Computed values

## LiRb2PO4 [Cmc2_1]
r²SCAN results
strongest infrared line wavenumber: 1024 cm-1
highest infrared intensity among the vibrational modes: 800 km/mol
total infrared absorption intensity: 3545 km/mol
highest LO frequency of the IR-active modes: 1091 cm-1

## Zr2HfN [Cmc2_1]
PBEsol with spin–orbit coupling results
rms electron speed at E_F: 0.25 ×10⁶ m/s
electron–phonon coupling-weighted log-average phonon energy ħω_log: 20 meV
ħω̄_2: 28 meV
λ⟨ω²⟩: 280 meV²
λ-weighted median phonon energy: 19 meV
phonon cutoff energy: 67 meV

## ZnTeO4 [C2/c]
r²SCAN results
average self-force constant of Zn: 158 N/m
average self-force constant of Te: 728 N/m
average self-force constant of O: 243 N/m

## La5SrF17 [P1]
r²SCAN results
remark: signs depend on the cell's orientation
piezoelectric tensor component e21: -0.03 C m⁻²
piezoelectric tensor component e22: 0.02 C m⁻²
piezoelectric tensor component e23: 0.09 C m⁻²
piezoelectric tensor component e24: -0.33 C m⁻²
piezoelectric tensor component e25: -0.02 C m⁻²
piezoelectric tensor component e26: 0.01 C m⁻²

## IrCuSiS4 [Imma]
r²SCAN results
vibrational contribution to the free energy at 50 K: 51 meV per atom
vibrational contribution to the free energy at 100 K: 49 meV per atom
vibrational contribution to the free energy at 200 K: 38 meV per atom
vibrational contribution to the free energy at 298 K: 19 meV per atom
vibrational contribution to the free energy at 600 K: -80 meV per atom
vibrational contribution to the free energy at 1000 K: -269 meV per atom

## PdPbO2 [Imma]
r²SCAN results
linear strain along a (%) per 1% increase in volume: 0.11
percentage b-axis strain at 1% volumetric strain: 0.10
percentage lattice strain Δc/c at 1% volume dilatation: 0.79

## ZnMg2Te3 [Cc]
r2SCAN and r2SCAN+rVV10 results
total (electronic + ionic) dielectric constant: 8.2

## Sc2S3 [C2/m], at 600 K
r²SCAN results
phonon frequency below which 50% of the heat is carried: 70 cm-1
phonon frequency below which 90% of the heat is carried: 180 cm-1